Task: estimate the PBEsol result for CaCdSn (P6₃mc, no. 186).
Answer: DOS within ~0.2 eV of EF 0.124 states/eV per atom